DFT results

## vacuum-separated HfO₂ (-111) slab containing 6 cation layers and constructed from the monoclinic structure (space group P21/c), Hf-site Lu doping in the second metal layer, 2 Lu and 1 vacant O site per 44 Å² of film, uncapped
r2SCAN on r2SCAN+rVV10 geometries results
remark: the same calculation in r2SCAN+rVV10 missed its lab check
segregation energy from the film's middle (negative if favorable): -0.152 eV per Lu